Computed values

Within r2SCAN+D3(BJ), 2H-NbS2 (space group P63/mmc) is found to have a density of states within about 0.4 eV of the Fermi level of 0.689 states/eV per atom. Experiment gives WO3 (P21/c) a formation enthalpy of -840 kJ/mol (yellow, 298 K). Within hybrid DFT (HSE06), monoclinic WO3 (space group P21/c) (remark: doubtful: it includes the strain energy of another functional's geometry) is found to have a formation energy of -2.13 eV/atom. Within DFT (PBEsol), Zn6Te5Se (space group I222) is found to have an onset of strong absorption (10 per μm) of 2.167 eV, a reflectance at 589 nm of 41.90 %, a refractive index at 589 nm of 4.636, an extinction coefficient at 589 nm of 0.392, a refractive index at 193 nm of 1.105 and an extinction coefficient at 193 nm of 2.313. The (11-20) surface of NbPtCu (space group P-6m2) (4.3 Å film) was studied in hybrid DFT (HSE06) (remark: doubtful: it includes the strain energy of another functional's geometry), where its surface energy equals 2.06 J/m2. Within rev-vdW-DF2, a sheet of HfSn₂S₆ (space group C2/m, no. 12) (2 layers) is found to have a calculated band gap of 0.89 eV. Rb₂Cd₂SSe₂ (space group C2/m, no. 12) was studied in hybrid DFT (HSE06), where its calculated smallest direct gap equals 2.224 eV. In the lab, ZrO2 (amorphous) shows a mean surface energy of 0.7 J/m² (surface enthalpy, derived from experimental data). Within DFT (r2SCAN), the (001) facet of ZrO₂ (space group C2/m, no. 12) (13.0 Å film) is found to have a surface energy of 1.36 J/m2. P_Cu⁰ in FrNa₂Cu₃P₂ (space group R3̄m, no. 166) (32-atom cell, from the pure elements) was studied in DFT (PBEsol), where its formation energy equals 1.32 eV. Within PET-MAD-S 1.6+D3(BJ) (machine-learned potential), Hf_In in InS (space group Pnnm, no. 58) (1 in 16) is found to have a substitution energy of -1.28 eV. Within B1WC, a neutral Sr vacancy in Sr2PAt (space group R-3m) (28-atom cell) is found to have a calculated widest gap near the Fermi level of 1.234 eV, a calculated gap between filled and empty levels of 0.960 eV, a net spin moment of the cell of 2 μB and a largest spin moment on one atom of 0.225 μB. Within CHGNet 0.3.0 (machine-learned potential), the (100) facet of Ti₂VO₆ (space group Pnnm, no. 58) (9.3 Å film) is found to have a surface energy of 0.52 J/m2. Within v2-sregTM, Al_Nb⁰ in Ti₂NbAl₉ (space group I4/mmm, no. 139) (48-atom cell) is found to have a density of states within about 0.4 eV of the Fermi level of 0.329 states/eV per atom. Within PET-OMAD-S (machine-learned potential), MgY₈S₄ (space group I4/m, no. 87) (remark: without LO-TO splitting) is found to have a highest zone-center phonon of 325 cm-1. Within DFT (PBEsol), CdHg₄Te₅ (space group Cm, no. 8) is found to have a calculated gap between filled and empty levels of 0.000 eV. Within HLE16, the (010) facet of Y₄N₂Te₃ (space group C2/m, no. 12) (6.1 Å film) is found to have an electron affinity of 3.97 eV. V_Pd⁰ in ScTiPd₂ (space group P4/mmm, no. 123) (32-atom cell) was studied in BEEF-vdW, where its density of states within about 0.4 eV of the Fermi level equals 1.215 states/eV per atom. Ti_V (site 3 of 3) in Hf₂Ta₂V₃C₇ (space group R3m, no. 160) (11.1% Ti) was studied in r2SCAN+SOC, where its density of states within about 0.4 eV of the Fermi level equals 0.354 states/eV per atom. Within hybrid DFT (HSE06), a neutral Si vacancy (site 1 of 10) in SnSi5 (space group P1) (36-atom cell, Sn-rich) (remark: doubtful: it includes the strain energy of another functional's geometry) is found to have a formation energy of 2.98 eV. V₃SiGe₅ (space group C2, no. 5) was studied in DFT (r2SCAN), where its mean distance from Si to its 10 nearest neighbours equals 2.655 Å and its mean distance from Ge to its 10 nearest neighbours equals 2.671 Å. Asᵢ⁰ in Al₄PAs₃ (space group Pm, no. 6) (32-atom cell, from the pure elements) was studied in DFT (r2SCAN), where its formation energy equals 3.21 eV. Within hybrid DFT (HSE06), Hg_Au in CaAu₂In (space group Fm3̄m, no. 225) (1 in 16) is found to have a density of states within about 0.4 eV of the Fermi level of 0.314 states/eV per atom. Within DFT (LDA), ScTiCu₄In₂ (space group P4/mmm, no. 123) is found to have a density of states within about 0.4 eV of the Fermi level of 0.361 states/eV per atom. Within DFT (PBEsol), IrSb (space group P63/mmc) is found to have a formation energy of -0.17 eV/atom. The (010) surface of Cd3ZnSe3Te (space group Cm) (4.3 Å film) was studied in hybrid DFT (HSE06), where its calculated band gap equals 3.12 eV. Within r2SCAN+SOC, Zn_Pd⁰ in MgLaPd₂Zn (space group I4̄m2, no. 119) (25-atom cell, from the pure elements) (remark: doubtful: it includes the strain energy of another functional's geometry) is found to have a formation energy of 1.02 eV. Within DFT (PBEsol), the (0001) facet of Ni₃Sn (space group P6₃/mmc, no. 194) (4.2 Å film) is found to have a density of states within about 0.2 eV of the Fermi level of 1.618 states/eV per atom. Within SOGGA, As_S (site 2 of 4) in Mg₃Zn₃S₄Te₂ (space group P3m1, no. 156) (1 in 12) (remark: doubtful) is found to have a net spin moment of the cell of 0.498 μB and a largest spin moment on one atom of 0.061 μB. Kᵢ⁰ in K₅PdO₂Br (space group P4/mmm, no. 123) (36-atom cell) was studied in r2SCAN+rVV10, where its calculated widest gap near the Fermi level equals 0.325 eV and its calculated gap between filled and empty levels equals 0.048 eV. Within DFT (r2SCAN), Ga₃Al₂Sb₅ (space group C2, no. 5) is found to have a lattice constant a of 13.75 Å, a lattice constant b of 6.152 Å and a lattice constant c of 9.722 Å. The (001) facet of TaCuGe (space group Pnma, no. 62) (11.1 Å film) was studied in DFT (r2SCAN), where its density of states within about 0.2 eV of the Fermi level equals 0.442 states/eV per atom. Mg₂Zn₃CdSe₄Te₂ (space group Cm, no. 8) was studied in DFT (r2SCAN), where its volume equals 26.8 Å³/atom. Within DFT (r2SCAN), a neutral Zn vacancy (site 6 of 7) in MgZn7O8 (space group Cm) (32-atom cell) is found to have a calculated widest gap near the Fermi level of 1.483 eV and a calculated gap between filled and empty levels of 0.000 eV.